Calculated properties

rev-vdW-DF2 gives the dissociation of adsorbed AlH(CH3)2 into adsorbed AlH(CH3) and CH3 on the Al-terminated NiAl(100) surface (remark: the saddle has no imaginary mode on a rigid slab) a Al-C distance in the transition state (breaking bond) of 2.36 Å, a net Bader charge on the adsorbate in the transition state of -0.99 e and a zero-point correction to the forward barrier of -0.01 eV.
DFT (r2SCAN) gives P trapped at a vacancy of Mo in Mo3Al [Pm-3n] (P next to 11 Mo and 1 Al, one Al atom moved from its own site to a site of Mo) a Bader charge of P of -1.16 e and a Bader volume of P of 16.6 Å³.
DD-PBE0 + transition-state theory with r²SCAN prefactors predicts that interstitial H in amorphous Ga-Zn oxide (Ga:Zn = 1:5) (150-atom sample no. 1) (remark: a learned potential made the glass; the activation energy is too high, to judge by measurements) has a log10 of the diffusivity's Arrhenius prefactor in cm²/s (charge +1, 100 to 400 °C) of -0.5.
r²SCAN+rVV10 predicts that a C atom (bonded to 2 H, and to O and Hf of the surface) of intact adsorbed CH2 on hydroxylated monoclinic HfO2 (-111) facet with 2.3 terminal OH and 2.3 μ-OH groups per nm² (adsorbate coverage of 0.76 per nm²) (remark: at best metastable, as a reacted form is lower; a bond of the surface opens) has a shortest bond length C-H of 1.09 Å, a longest bond length C-H of 1.10 Å, a bond length C-O (to the surface) of 1.48 Å, a bond length C-Hf (to the surface) of 2.26 Å and a height above the adsorbate-free surface's top heavy atom of 0.0 Å.
binary-encounter-Bethe (BEB) theory on G0W0 levels//ωB97X-D3(BJ) gives gaseous MgH(OiPr) (name: hydrido(isopropoxo)magnesium) (remark: not checked against measurements) a total electron-impact ionization cross section at 70 eV of 14.2 Å², a total electron-impact ionization cross section at 100 eV of 13.6 Å², a total electron-impact ionization cross section at 200 eV of 10.7 Å², a total electron-impact ionization cross section at 500 eV of 6.20 Å² and a total electron-impact ionization cross section at 1000 eV of 3.74 Å².
DFT (r2SCAN) gives P_i migration in cubic CoAl [Pm-3m, #221] (at the energy maximum along the 3D migration pathway, 2 Co and 3 Al around P, host Al pushed off regular sites) (remark: run without spin, though r2SCAN would give the crystal moments) a Bader charge of P of -1.47 e and a Bader volume of P of 15.5 Å³.
hybrid DFT (HSE06) gives C_O + F near the interface of amorphous HfO2 on amorphous InGaZnO4 (a-InGaZnO4 side of interface 1, d = 0.9 Å) (remark: one site in one model; includes a wider rearrangement of the stack; an unsure charge correction; not checked against measurements) a binding energy (positive if bound) relative to interstitial F 5.0 Å into the amorphous InGaZnO4 (Fermi level at the CBM of amorphous InGaZnO4) of 0.80 eV.
r²SCAN+rVV10 predicts that wurtzite Al0.75Y0.25N(0001) sandwiched between short-circuited Hf(0001) electrodes (8 cation planes thick, ordered alloy with zigzag chains of the rarer cation, hcp Hf strained to fit the film, single domain, at the interface that the polarization points away from) (remark: not checked against measurements; the electrode is strained by up to 5.0%; an interface reacted) has a distance from the film's outermost cations to the electrode's first plane of 2.31 Å, a buckling of the electrode's first plane of 0.14 Å, a Bader charge of the nearer half of the electrode of 16.49 e/nm², a mean Bader charge of the film's outermost N of -2.09 e and a greatest height of the film's N beyond its outermost cations of 3.57 Å.
DFT (PBEsol) predicts that the band of the Si-O stretch of OH bonded to Si (mixed with the bend of OH bonded to Si; motion of the slab's own bonds; the higher in wavenumber of 2 such; one mode per cell) at the reacting site before the step O-SiHCl2* + H2O → O-SiHCl(OH)* + HCl (earlier: SiHCl3 binds at O-H and loses Cl as HCl) on amorphous SiO2 with 4.1 OH/nm² (supercell cross-section 1.5 nm²) (remark: not checked against measurements; one small patch, and a learned potential made the glass) has an infrared intensity (per cell, field normal to the surface) of 2.1 km/mol.
DFT (r2SCAN) predicts that Ir_i migration in cubic TiN [Fm-3m, #225] (remark: not checked against measurements) has a migration barrier (in all three dimensions) of 0.53 eV and a solution energy at the highest saddle (against bulk Ir) of 11.38 eV.
rev-vdW-DF2 predicts that the sublimation 1/2 Ag2(C10H19N2)2(s) → AgC10H19N2(g) (C10H19N2 has SMILES CC(C)(C)N=C1CCC(C)(C)[N-]1) (molecular crystal, space group P21/c, 2 formula units per primitive cell) (remark: this method missed its lab check on differences between like compounds; this functional's sublimation energies depend on the pseudopotentials) has a sublimation enthalpy at 298 K of 250.0 kJ/mol.
RPBE on r²SCAN geometries predicts that the recoil ejection of H from the surface of initially clean Si(100)-p(2×2) (asymmetric dimers) with 8.5 H/nm² added (outermost H coordinated to 1 Si of the surface, kicked straight out along the normal, lateral cell area 1.18 nm², 0 K) (remark: the same calculation in r2SCAN missed its lab check on differences between elements' cohesive energies) has a frozen-atom removal energy (to take neutral H far away with every atom frozen) of 3.35 eV.
r²SCAN+rVV10 predicts that scandium and vanadium co-doped tetragonal-phase HfO2 (P42/nmc), at 6.25% and 6.25% of cation sites, respectively (zero pressure, one Hf28Sc2V2O64 SQS) (remark: not checked against measurements; the tetragonal cell is distorted, and is tetragonal only on average) has a shortest edge of the pseudocubic cell of 5.041 Å, a middle edge of the pseudocubic cell of 5.054 Å and a longest edge of the pseudocubic cell of 5.180 Å.
rev-vdW-DF2 gives the reaction SiH(CH3)3* → SiH(CH3)2* + CH3* on Ir(111) precovered with 1.9 hfac per nm² (1.61 nm² cell, hfac: hexafluoroacetylacetonate) (remark: the barrier may be too high, as the path starts above the reactants' lowest state; further bonds break past the saddle) a Si-C distance in the transition state (breaking bond) of 3.88 Å, a magnitude of the transition state's imaginary frequency (rigid slab) of 78 cm-1, a net Bader charge on the adsorbate in the transition state of 0.59 e and a zero-point correction to the forward barrier of -0.05 eV.
r²SCAN+rVV10 gives the band of the bend of OH bonded to three Rh (mixed with the antisymmetric Rh-O stretch of OH bonded to three Rh; 2 modes per cell) at the reacting site after the step H2O → OH* + H* (H2O dissociates at a bond to H) on bare Rh(111) (1.0 nm² cell) (remark: not checked against measurements; the product may have lower forms) an infrared intensity (per cell, field normal to the surface) of 0.0 km/mol.
ωB97M-V//r²SCAN+rVV10 predicts that CF2 on non-hydrogen-terminated diamond(100)(2×1) with symmetric dimer rows (undissociated, 0.99 molecules/nm²) (remark: the same calculation in r2SCAN+rVV10 missed its lab check) has an adsorption energy (negative if bound) of -3.55 eV.
HSE06 ΔSCF on r²SCAN geometries predicts that an O atom (neighbours Ga at 1.85 Å (which has 4 O), Ga at 2.02 Å (4 O), Ga at 2.06 Å (5 O), Ga at 2.13 Å (6 O)) in amorphous Ga-Zn-O with Ga:Zn = 5:1 (pristine structure from quench run 8) (remark: not checked against measurements; a learned potential made the glass) has a core-level O 1s binding-energy shift (relative to its element's mean in the defect-free film) of 0.45 eV.
harmonic transition-state theory on rev-vdW-DF2 gives the reaction O2* → 2 O* on Ru(10-15) precovered with 1.2 dmpd per nm² (1.69 nm² cell, dmpd: 2,4-dimethylpentadienyl) (remark: this method missed its lab check on clean surfaces' barriers; any barrier to entering the layer is left out) a log10 of the reaction probability per collision from the gas (300 °C, if the layer doesn't block it) of 0.0.
r²SCAN on HSE06 geometries predicts that a complex of titanium replacing magnesium and scandium replacing magnesium in cubic MgO [Fm-3m, #225] (charge +1, spin 1, about C2v symmetry, nucleus: O with 5 Mg at 2.10 to 2.13 Å and 1 Ti at 2.13 Å, 2.13 Å from the atom with the most spin, mean of 2 alike) (remark: in a test radical the isotropic part was over 25% off the all-electron value) has an isotropic ¹⁷O hyperfine coupling a of -1.78 MHz and an axial ¹⁷O hyperfine coupling b (A∥ = a + 2b) of -1.95 MHz.
RPBE-D3//r²SCAN+rVV10 predicts that InMe3 adsorbed on Ge(100)-(2×1), with one SH and one H on each dimer, and every SH on the same side of the row (undissociated, 0.78 molecules/nm²) (remark: not checked against measurements; at best metastable, as a reacted form is lower in r2SCAN+rVV10) has an adsorption energy (negative if bound) of -0.60 eV.
TASK on r²SCAN geometries gives SnO2 (P42/mnm) with I on 2.08% of the O sites (1.1×10²¹ cm⁻³) (periodic array of neutral dopants, at the undoped r2SCAN lattice, site symmetry m, no spin-orbit coupling) (remark: not checked against measurements; another form is close in energy, and other methods may prefer it) a shift on doping of the lowest level into which the valence band edge splits of -0.135 eV, a spectral weight of the lowest level into which the valence band edge splits of 65 %, a shift on doping of the second-lowest level into which the valence band edge splits of 0.103 eV, a spectral weight of the second-lowest level into which the valence band edge splits of 11 %, a shift on doping of the third-lowest level into which the valence band edge splits of 0.301 eV and a spectral weight of the third-lowest level into which the valence band edge splits of 11 %.
optB86b-vdW on r²SCAN geometries predicts that interstitial V in Ti2AlN [P63/mmc] (remark: not checked against measurements) has a solution energy (against bulk V) of 3.17 eV.
r²SCAN on HSE06 geometries predicts that iron replacing hafnium in tetragonal HfSiO4 [I4_1/amd, #141] (charge +1, spin 7/2, about C1 symmetry, nucleus: O with 1 Si at 1.63 Å, 1 Fe at 1.98 Å and 1 Hf at 2.26 Å, 1.98 Å from the atom with the most spin) has a quadrupole coupling eQVzz/h of ¹⁷O of -3.34 MHz and a net spin on the atom (in its Voronoi cell) of 0.120 electrons.
LAK on r²SCAN geometries predicts that a Zn atom (bonded to 4 O; 3.90 Å from the defect) at an O vacancy with one H 3.1 Å away (charge -1; as H on metal; the missing O was bonded to 1 In, 1 Ga and 2 Zn; the metals nearest to the vacant site are In at 1.7 Å, In at 2.1 Å, Zn at 2.2 Å, Ga at 2.7 Å and Zn at 3.2 Å) in amorphous In-Ga-Zn oxide (In:Ga:Zn = 1:1:2) (remark: such values missed their lab check; a learned potential made the glass; metals trap two of the electrons, and in HSE06 such forms are almost never as stable as charge +1; includes a lasting rearrangement of the glass) has a quadrupole coupling C_Q of ⁶⁷Zn of 15.1 MHz.
DD-PBE0 on HSE06 geometries predicts that a complex of magnesium replacing silicon and fluorine replacing carbon in 4H-SiC [P6_3mc, #186] (4H polytype, charge 0, spin 1/2, on the hexagonal site of C and the quasi-cubic site of Si, about C1 symmetry, nucleus: C with 4 Si at 1.85 to 1.90 Å, 1.85 Å from the atom with the most spin) (remark: this charge is never the stable one) has an isotropic ¹³C hyperfine coupling a of 11.7 MHz, an axial ¹³C hyperfine coupling b (A∥ = a + 2b) of 4.75 MHz and a net spin on the atom (in its Voronoi cell) of 0.050 electrons.
r²SCAN+rVV10 with HSE06 band edges gives the arsenic interstitial in cubic Mg3CdTe4 [P-43m, #215] (ordered alloy) (remark: a lower state may be missing; spin-orbit coupling matters here, and is left out; a charge may not be stable; the host's gap may be too narrow) a transition level above valence band (+1/0) of 1.38 eV, a transition level below conduction band (+1/0) of 1.37 eV, a transition level above valence band (0/-1) of 1.45 eV and a transition level below conduction band (0/-1) of 1.31 eV.
LAK with a full core hole on r²SCAN geometries gives an O atom (neighbours Ga at 1.92 Å (which has 6 O), Ga at 2.04 Å (5 O), In at 2.12 Å (6 O), In at 2.28 Å (6 O)) in amorphous 1:4:1 indium-gallium-zinc oxide (no defects, quench #8, broadening = 1 eV, energy calibrated to expt. ZnO peak) (remark: not checked against measurements; a learned potential made the glass) a peak cross-section of the O K-edge absorption (1st of 3 peaks) of 1.21 Mb, a peak cross-section of the O K-edge absorption (2nd of 3 peaks) of 0.89 Mb and a peak cross-section of the O K-edge absorption (3rd of 3 peaks) of 0.99 Mb.
ωB97M-V//ωB97X-D3(BJ) predicts that gaseous Zr(tBu)(OMe)2 (name: (tert-butyl)dimethoxozirconium) (remark: not checked against measurements) has an adiabatic ionization energy of 5.40 eV.
hybrid DFT (HSE06) gives H interstitial close to the Si(001)/HfO2 interface (0.5 Å into the Si from interface 2, the lower (001) face of Si against HfO2, bonded to 1 O at charge +1, bonded to 2 Hf at charge -1) (remark: one site in one model; its depth differs with its charge) a net spin moment (charge state -1) of 0.00 μB, a length of the H atom's shortest bond, to Hf (charge state -1) of 1.924 Å and an intrinsic atomic orbital (IAO) charge of the H atom (charge state -1) of -0.24 e.
BEEF-vdW on rev-vdW-DF2 geometries predicts that an ordered monolayer of the thiol C10H5F17S (R-SH → RS* + H*, R = 1H,1H,2H,2H-perfluorodecyl, H* on a surface anion) on clean rutile GeO2 (110) surface (3.74 × 10¹⁴ molecules/cm², 2 per cell) (remark: not checked against measurements; sensitive to the slab's thickness) has a reaction energy per molecule (from the uncoated surface and the gas, negative if favourable) of -1.60 eV.
optB86b-vdW on r²SCAN geometries gives dissolved Mn in cubic Ni3Si [Pm-3m, #221] (chemical potentials bounded by the elemental phases or spontaneous vacancy formation, competing compounds not considered) (remark: the same calculation in r2SCAN missed its lab check; this route is in doubt) an equilibrium activation energy of diffusion by Ni vacancies, from its most stable site (Ni-rich) of 2.95 eV and an equilibrium activation energy of diffusion by Ni vacancies, from its most stable site (Si-rich) of 1.93 eV.
rev-vdW-DF2 predicts that the reaction SiI3N(C(CH3)(NCH(CH3)2))(CH(CH3)2)* → iPr-amd* + SiI3* on Co/Si-terminated CoSi2(110) (iPr-amd: N,N'-diisopropylacetamidinate) (remark: this method missed its lab check) has an energy of the transition state relative to the gas-phase reactant of 0.37 eV.